OFR2 gives AgAuGa2Te8 (P-1) a density of states within about 0.4 eV of the Fermi energy of 0.445 states/eV per atom. MACE-MPA-0 (machine-learned potential) gives TaV3O8 (R-3) (remark: doubtful: it relaxed to a cell whose proportions differ from the given one's by over 8%) an elastic stiffness c11 of 278.4 GPa, an elastic stiffness c12 of 245.2 GPa, an elastic stiffness c13 of 225.0 GPa, an elastic stiffness c33 of 334.6 GPa and an elastic stiffness c44 of 72.71 GPa.